Al₂(HPO₄)(H₂PO₄)(PO₄) (No. 1) by DD-r2SCANH -> calculated band gap 10.41 eV
HfSiP₂N₆ (No. 15) by DFT-HSE06 -> calculated band gap 4.20 eV
NaAlS₂ (No. 96) by DFT-HSE06 -> calculated band gap 4.54 eV
KLiCd₂Bi₂ (No. 38) by DFT-r2SCAN -> calculated band gap 0.00 eV